DFT results

According to r²SCAN, InAsO4·H2O [P-1, triclinic] has an electron Fröhlich parameter αe of 1.91, an Eb (electron polaron) of 117 meV, a polaronic electron mass of 0.55 m_e, a hole polaron coupling constant (Froehlich alpha) of 6.35 and an average ħω_LO of 59 meV.
According to r²SCAN, hexagonal Pr(OH)3 has an electron Fröhlich parameter αe of 2.95, an Eb (electron polaron) of 178 meV, a polaronic electron mass of 1.1 m_e, a hole polaron coupling constant (Froehlich alpha) of 4.46, an E_bind of the hole polaron of 273 meV and an average ħω_LO of 58 meV.